{"formula": "Rh4Mn4Zr3HfGe4", "sg": "P-43m, no. 215", "xc": "DFT-PBEsol", "bulk modulus [GPa]": 206}